| crystal | symmetry | system | method | total spin population on the Al atoms [electrons] | total spin population on the C atoms [electrons] | total spin population on the N atoms [electrons] | total spin population on the O atoms [electrons] |
|---|---|---|---|---|---|---|---|
| α-alumina | R-3c, #167 | nitrogen–carbon complex (N_O–C_O), q = +2, S = 1/2, approximately C1 symmetry | r2SCAN on HSE06 geometries | 0.14 | 0.55 | 0.13 | 0.18 |